DFT results

HfAgZn in P4/nmm, neutral Hf interstitial, 24-atom cell; optB88-vdW; density of states within about 0.4 eV of the Fermi level 0.525 states/eV per atom
cubic Mo3Co in Pm-3n, Co-site Ni, sublattice concentration 1/8; PBEsol+DMFT; largest lasting moment of a d shell in the paramagnet 0.485 μB; largest instantaneous moment of a d shell 1.761 μB